Computed values

formula; symmetry; system; functional; remark; result
hydroxylated (001)-oriented monoclinic ZrO2 surface with 7.5 × 10¹⁴ bridging OH/cm²; -; "band of the antisymmetric Zr-O stretch of O bonded to Hf and two Zr (mixed with the skeletal bend at Hf bonded to three Cl and three O; one mode per cell) at the reacting site after the step O-H* + HfCl4 → O-HfCl3* + HCl, lateral cell size 1.1 nm²"; DFT (PBEsol); "not checked against measurements; the product may have lower forms; less sure, as it couples to atoms that were held"; per-cell infrared absorption intensity for light polarized normal to the surface 3.1 km/mol
adsorbed AlF on Al-terminated Ni2Al3(10-11); -; -; r2SCAN+rVV10//rev-vdW-DF2; the same calculation in rev-vdW-DF2 missed its lab check on binding energies; "harmonic Gibbs free energy of adsorption at 10 Pa and 200 °C -1.25 eV; harmonic Gibbs free energy of adsorption at 10 Pa and 300 °C -1.02 eV; harmonic Gibbs free energy of adsorption at 10 Pa and 400 °C -0.79 eV"
amorphous-phase LaAlO3; -; one N2 molecule, at one cell's bottleneck, in a ring of 2 Al, 2 La and 4 O atoms, centred 1.54 Å from the nearest atom of the undisturbed glass, closest contact N to O 2.32 Å; r2SCAN+rVV10; "not checked against measurements; a learned potential made the glass; bonds of the glass change; a lower path may be missing"; "ETS − E_gas for permeation (TS: highest point of the easiest path through the glass, gas: free-gas reference state) 3.11 eV; activation energy for diffusion, from the most stable site to the top of the easiest path through the glass 2.50 eV; zero-point energy correction to the permeation barrier 0.06 eV"
bare RuAl(110); -; ordered monolayer of the amine C4H11N (R-NH2 → RNH2*, R = butyl); optB88-vdW on rev-vdW-DF2 geometries; "not checked against measurements; r2SCAN+rVV10's magnetism here may be an artefact; a small difference, which magnifies errors"; "energy change per molecule added on taking the packing density from 3.19 to 3.99 per nm² (negative if energy is released) -1.1 eV; energy change per molecule added on taking the packing density from 3.99 to 5.32 per nm² (negative if energy is released) -0.9 eV"
Janus monolayer Si2SeTe of SnS type with Si–Se in the top sublayer and Si–Te in the bottom sublayer; -; in a form that is relaxed from a start with the two planes slid opposite ways, and the metals close together between the chalcogens, on the polar form's lattice; DFT-LDA; "not checked against measurements; rough, as the gap is nearly or fully closed; the gap closes away from the polar form, so it's sensitive to the k-mesh; the gap closes, so it's sensitive to the k-mesh"; energy measured from that of the polar phase -603.08 meV per 4-atom cell
aluminium nitride; -; Hf atom occupying an Al lattice site neighboring a Zr atom occupying an Al lattice site, charge -1, spin 1/2, about Cs symmetry, nucleus: N with 3 Al at 1.87 to 1.88 Å, 1 Hf at 2.14 Å and 1 Zr at 2.67 Å, 2.67 Å from the atom with the most spin; r2SCAN on HSE06 geometries; -; "quadrupolar coupling constant CQ for nitrogen-14 -1.03 MHz; Voronoi spin population of the atom 0.056 electrons"
monoclinic indium gallium zinc oxide; P2/m, #10; Rh atom occupying a Ga lattice site, Ga and Zn ordered in rows, charge 0, spin 1, about Cs symmetry, nucleus: Zn with 4 O at 1.97 to 1.99 Å, 3.36 Å from the atom with the most spin, mean of 2 alike; DD-PBE0 on HSE06 geometries; the isotropic part lacks core polarization; "⁶⁷Zn isotropic hyperfine interaction A_iso 1.97 MHz; Zn-67 anisotropic HFCC A_dip (A∥ = A_iso + 2A_dip) 0.50 MHz"
polar orthorhombic (Pca21) ZrO2 with Mg on 6.25% of the cation sites and Mo on 6.25% of the cation sites; -; stress-free, one quasi-random Zr28Mg2Mo2O64 cell, uniform polarization reversal through the tetragonal structure; r2SCAN meta-GGA; "the same calculation in r2SCAN+rVV10 missed its lab check; real films switch at far lower fields"; "intrinsic coercive field from the maximum slope of the switching path, forward 6.3 MV/cm; Ec,int from the path's maximum slope, backward direction 6.1 MV/cm"